First-principles data

| formula | space group | case | theory | remark | result |
|---|---|---|---|---|---|
| rubidium germanium trichloride | Amm2, orthorhombic | - | r²SCAN | - | hole mass (harmonic mean over directions) 0.162 m_e; energy relative to the R-3 structure -6.60 meV/atom |
| selenium monosulfide | P1, triclinic | under biaxial strain of +3% in the (001) plane | GLLB-SC | doubtful | hole mass (harmonic mean over directions) 1.021 m_e |
| TlGaF$_6$ | R$\bar{3}$, rhombohedral | - | LDA | doubtful | hole mass (harmonic mean over directions) 2.696 m_e |
| GeTiO$_3$ | P4mm, tetragonal | at 12 GPa | AM05 | - | hole mass (harmonic mean over directions) 0.520 m_e |
| CdBi2O4 | C2/m | - | r²SCAN | - | hole mass (harmonic mean over directions) 0.975 m_e |
| BeAg2F4 | I-42m | - | PBEsol | doubtful | hole mass (harmonic mean over directions) 2.268 m_e |
| Cs$_2$NaMnClF$_5$ | I4mm, tetragonal | - | PBEsol | - | hole mass (harmonic mean over directions) 6.250 m_e; largest spin moment on one atom 3.566 μB |
| Si$_3$Ge$_5$O$_{16}$ | P1, triclinic | at 6 GPa | PBEsol | doubtful | hole mass (harmonic mean over directions) 3.678 m_e |
| Al6P4SbAs | C222 | - | PBEsol | - | hole mass (harmonic mean over directions) 0.311 m_e; shear modulus (Hill average) 40.79 GPa; Young's modulus (Hill average) 104.1 GPa; Poisson's ratio (Hill average) 0.276; Vickers hardness (empirical estimate) 6.159 GPa |
| Cu$_2$NbVO$_6$ | R3, rhombohedral | uniaxial strain ε = -3% along [0001] | rev-vdW-DF2 | doubtful | hole mass (harmonic mean over directions) 2.791 m_e |
| Nb$_2$SbO$_7$F | Cmmm, orthorhombic | - | TASK | - | hole mass (harmonic mean over directions) 2.186 m_e |
| germanium(IV) bromide | I$\bar{4}$2m, tetragonal | at 3 GPa | rVV10 | doubtful | hole mass (harmonic mean over directions) 0.653 m_e |
| Sc$_2$Se$_2$Te | Immm, orthorhombic | under biaxial strain of +1% in the (001) plane | r²SCAN | - | hole mass (harmonic mean over directions) 0.265 m_e; energy relative to the unstrained cell 2.025 meV/atom; mean in-plane stress, positive in tension 1.188 GPa |
| cadmium zirconate | R$\bar{3}$, rhombohedral | - | rMS-RPBEl | doubtful | hole mass (harmonic mean over directions) 1.722 m_e |
| BaAl$_2$In$_2$O$_7$ | P6$_3$/m, hexagonal | at 4.5 GPa | TASK | doubtful | hole mass (harmonic mean over directions) 2.021 m_e |
| HgCd$_3$SeTe$_3$ | Cm, monoclinic | - | r²SCAN | - | hole mass (harmonic mean over directions) 0.155 m_e |